Compound & Symmetry & Theory & Result & measured \\
\hline
AlYN2 & No. 156 & revPBE & C13 99.77 GPa; C33 205.4 GPa; C44 35.69 GPa; Hill-averaged Poisson ratio 0.345; longitudinal sound velocity vl (polycrystalline) 6.773 km/s; transverse elastic wave velocity in the polycrystal 3.292 km/s & - \\
Al3PAsSb & No. 156 & GGA-PBEsol & C13 36.50 GPa; C33 134.9 GPa; C44 31.40 GPa; Hill-averaged Poisson ratio 0.272; theoretical Vickers hardness (Hv, empirical model) 5.492 GPa; longitudinal sound velocity vl (polycrystalline) 5.722 km/s & - \\
Al2GaScN4 & No. 156 & GGA-PBE & C13 100.9 GPa; C33 299.4 GPa; C44 61.77 GPa; Hill-averaged Poisson ratio 0.293; longitudinal sound velocity vl (polycrystalline) 8.405 km/s; transverse elastic wave velocity in the polycrystal 4.548 km/s & - \\
ZnSiN2 & No. 160 & LDA & C13 105.4 GPa; C33 395.2 GPa; C44 82.35 GPa; Hill-averaged Poisson ratio 0.287; longitudinal sound velocity vl (polycrystalline) 8.191 km/s; transverse elastic wave velocity in the polycrystal 4.474 km/s & - \\
Ga2AlSb3 & I-4m2 & GGA-PBEsol & C13 38.42 GPa; C33 80.54 GPa; C44 38.44 GPa; Hill-averaged Poisson ratio 0.256; theoretical Vickers hardness (Hv, empirical model) 4.647 GPa; longitudinal sound velocity vl (polycrystalline) 4.314 km/s & - \\
Al4Se3S & No. 156 & PBE+D3(BJ) & C13 9.47 GPa; C33 36.90 GPa; C44 8.40 GPa; Hill-averaged Poisson ratio 0.252 & - \\
Sn2InAu & No. 164 & GGA-PBE & C13 32.38 GPa; C33 37.90 GPa; C44 12.95 GPa; Hill-averaged Poisson ratio 0.361; longitudinal sound velocity vl (polycrystalline) 2.584 km/s; transverse elastic wave velocity in the polycrystal 1.204 km/s & - \\
Al5P2As3 & No. 160 & PBE+D3 & C13 38.40 GPa; C33 151.3 GPa; C44 37.92 GPa & - \\
CdBeSi2P4 & No. 82 & GGA-PBE & C13 59.86 GPa; C33 133.3 GPa; C44 65.77 GPa; Hill-averaged Poisson ratio 0.242; longitudinal sound velocity vl (polycrystalline) 6.828 km/s; transverse elastic wave velocity in the polycrystal 3.984 km/s & - \\
β-CdH2O2 & - & rev-vdW-DF2 & C13 23.13 GPa; C33 54.95 GPa; C44 18.72 GPa; Hill-averaged Poisson ratio 0.287 & - \\
Hf2N2Se & No. 164 & r²SCAN & C13 95.36 GPa; C33 287.4 GPa; C44 100.3 GPa; Hill-averaged Poisson ratio 0.278; longitudinal sound velocity vl (polycrystalline) 5.305 km/s; transverse elastic wave velocity in the polycrystal 2.944 km/s & - \\
AlGaInN3 & No. 156 & GGA-PBE & C13 78.46 GPa; C33 456.4 GPa; C44 107.1 GPa; Hill-averaged Poisson ratio 0.253; longitudinal sound velocity vl (polycrystalline) 7.299 km/s; transverse elastic wave velocity in the polycrystal 4.197 km/s & - \\
Al3P2As & No. 156 & LDA & C13 42.86 GPa; C33 165.5 GPa; C44 41.38 GPa; Hill-averaged Poisson ratio 0.263; theoretical Vickers hardness (Hv, empirical model) 7.102 GPa; longitudinal sound velocity vl (polycrystalline) 7.098 km/s & - \\
SnZnSeTe & P4/mmm & LDA & C13 27.74 GPa; C33 110.5 GPa; C44 17.76 GPa; Hill-averaged Poisson ratio 0.301; longitudinal sound velocity vl (polycrystalline) 3.849 km/s; transverse elastic wave velocity in the polycrystal 2.054 km/s & - \\
ε-ZrH2 & - & GGA-PBEsol & C13 114.7 GPa; C33 156.4 GPa; C44 34.66 GPa; Hill-averaged Poisson ratio 0.391; longitudinal sound velocity vl (polycrystalline) 5.666 km/s; transverse elastic wave velocity in the polycrystal 2.396 km/s & - \\
SnBaO2 & No. 99 & r2SCAN+rVV10 & C13 53.49 GPa; C33 49.57 GPa; C44 45.86 GPa; Hill-averaged Poisson ratio 0.288 & - \\
wurtzite GaP & No. 186 & r²SCAN & C13 38.83 GPa; C33 198.7 GPa; C44 45.34 GPa; Hill-averaged Poisson ratio 0.245; theoretical Vickers hardness (Hv, empirical model) 8.353 GPa; longitudinal sound velocity vl (polycrystalline) 6.349 km/s & GaP (F-43m): Poisson's ratio = 0.305 (298 K), Knoop hardness = 9 GPa, longitudinal speed of sound = 6.32 km/s (298 K) \\
Sn2ZrHfS8 & No. 156 & PBE+D3(BJ) & C13 10.42 GPa; C33 36.32 GPa; C44 8.46 GPa; Hill-averaged Poisson ratio 0.244 & - \\
HfZrN2 & P4/mmm & r²SCAN & C13 111.3 GPa; C33 599.8 GPa; C44 128.0 GPa; Hill-averaged Poisson ratio 0.248; longitudinal sound velocity vl (polycrystalline) 6.900 km/s; transverse elastic wave velocity in the polycrystal 3.996 km/s & - \\
TaTi2LaO8 & No. 119 & GGA-PBE & C13 111.2 GPa; C33 359.4 GPa; C44 32.98 GPa; Hill-averaged Poisson ratio 0.359; longitudinal sound velocity vl (polycrystalline) 6.530 km/s; transverse elastic wave velocity in the polycrystal 3.061 km/s & - \\
AlInCdO4 & No. 160 & GGA-PBEsol & C13 127.2 GPa; C33 291.0 GPa; C44 23.62 GPa; Hill-averaged Poisson ratio 0.390; longitudinal sound velocity vl (polycrystalline) 5.901 km/s; transverse elastic wave velocity in the polycrystal 2.507 km/s & - \\
Ti2CN & No. 123 & GGA-PBE & C13 124.2 GPa; C33 543.2 GPa; C44 191.9 GPa; Drude ħω_p (rms average over x, y and z) 5.757 eV; ab-plane unscreened plasma frequency 5.646 eV; intraband plasma frequency ωp (E ∥ c) 5.975 eV & - \\
2H-WS2 & No. 194 & optB86b-vdW & C13 10.73 GPa; C33 50.23 GPa; C44 16.82 GPa; Hill-averaged Poisson ratio 0.208 & - \\
RuRhAl2 & P4/mmm & GGA-PBEsol & C13 140.8 GPa; C33 371.7 GPa; C44 124.0 GPa; Hill-averaged Poisson ratio 0.266; longitudinal sound velocity vl (polycrystalline) 6.806 km/s; transverse elastic wave velocity in the polycrystal 3.845 km/s & - \\